Calculated properties

Formula	System	Method	Remark	Result
bare Cu(111) slab	C atom (bonded to H, 2 C and Ir; one of 5 alike) of intact adsorbed (1,3-cyclohexadiene)(methylcyclopentadienyl)iridium, areal coverage of 0.67 per square nanometer	r2SCAN+rVV10	partly dissociated, with a bond stretched by over 18%	bond length d(C-H) 1.09 angstrom; shortest C–C bond length 1.44 angstrom; max. C-C bond distance 1.51 angstrom; bond length d(C-Ir) 2.16 angstrom; height h above the top non-H atom of the adsorbate-free slab 3.6 angstrom
α-cristobalite SiO2(101) slab with single (Q3) silanols at a coverage of 4.9 nm⁻²	C atom (in a molecule with no bond to the surface; bonded to 3 H and Si; one of 3 alike) of intact adsorbed SiMe3(NH2), areal coverage of 0.61 per square nanometer	r2SCAN+rVV10	-	bond length d(C-H) 1.09 angstrom; bond length d(C-Si) 1.86 angstrom; height h above the top non-H atom of the adsorbate-free slab 2.9 angstrom
am-Ta2O5 with a surface OH concentration of 4.7 per nm²	C atom (in C3H9Si; bonded to 3 H and Si; one of 3 alike) of reacted SiMe3Cl (split into C3H9Si (on O) and Cl (with no bond to the surface)), areal coverage of 0.79 per square nanometer	r2SCAN+rVV10	one small patch, and a learned potential made the glass; the surface is metastable, as it has a lower form; other products may be lower	bond length d(C-H) 1.09 angstrom; bond length d(C-Si) 1.86 angstrom; height h above the top non-H atom of the adsorbate-free slab 0.5 angstrom
bare Si0.5Ge0.5(100), with buckled dimers (p(2×2))	C atom (in C2H5; bonded to 2 H and C, and to Si of the surface) of reacted GaEt3 (split into C4H10Ga (on Ge) and C2H5 (on Si)), coverage 0.82 per nm²	r2SCAN+rVV10	one random arrangement of the alloy; other products may be lower	bond length d(C-H) 1.10 angstrom; C-C bond distance 1.53 angstrom; C(adsorbate)-Si(surface) bond distance 1.89 angstrom; height h above the top non-H atom of the adsorbate-free slab 1.4 angstrom
bare Rh(111) slab	C atom (in C8H13Pt; bonded to 3 H and Pt; C-Pt 2.05 Å) of the adsorbed product of the step Pt(MeCp)Me3 → Pt(MeCp)Me2* + Me*, areal coverage of 1.01 per square nanometer	r2SCAN+rVV10	the product may have lower forms	bond length d(C-H) 1.09 angstrom; height h above the top non-H atom of the adsorbate-free slab 4.7 angstrom
clean NiSi(010) surface (indexed in Pnma with b as the shortest axis)	C atom (bonded to 3 H and C; one of 3 alike) of intact adsorbed tBuOH, areal coverage of 0.89 per square nanometer	r2SCAN+rVV10	the thin slab distorts; the surface is metastable, as it has a lower form	bond length d(C-H) 1.09 angstrom; C-C bond distance 1.51 angstrom; height h above the top non-H atom of the adsorbate-free slab 3.2 angstrom
bare Ir(111) slab	C atom (in CH3; bonded to 3 H, and to Ir of the surface) of the adsorbed product of the step OMe* → O* + CH3* (earlier: OMe is adsorbed alone), areal coverage of 0.98 per square nanometer	r2SCAN+rVV10	the product may have lower forms	bond length d(C-H) 1.09 angstrom; C(adsorbate)-Ir(surface) bond distance 2.11 angstrom; height h above the top non-H atom of the adsorbate-free slab 2.2 angstrom
am-Al2O3 with a surface OH concentration of 7.2 per nm²	C atom (in a molecule with no bond to the surface; bonded to 3 H and C; one of 2 alike) of intact adsorbed tricarbonyl(2,3-dimethylbutadiene)ruthenium, areal coverage of 0.90 per square nanometer	r2SCAN+rVV10	one small patch, and a learned potential made the glass; the surface is metastable, as it has a lower form	bond length d(C-H) 1.09 angstrom; C-C bond distance 1.50 angstrom; height h above the top non-H atom of the adsorbate-free slab 2.2 angstrom